Computed values

With HSEsol, we obtain for Ni3PtPd3Al (No. 15) (remark: doubtful: it includes the strain energy of another functional's geometry) an energy of mixing from Pt4Pd3Al and Ni4Pd3Al in the I4/mmm structure of -69.51 meV/atom.